With r²SCAN, we obtain for Sc4IrAg2Zn (space group R-3m, no. 166) (pressurized to 12 GPa) a lattice constant a of 4.578 Å, a lattice constant c of 22.45 Å, a density of 7.988 g/cm³, a mean distance to the nearest neighbour of 2.759 Å, a shortest distance from Sc to its first shell of neighbours of 2.722 Å and a longest distance from Sc to its first shell of neighbours of 3.229 Å.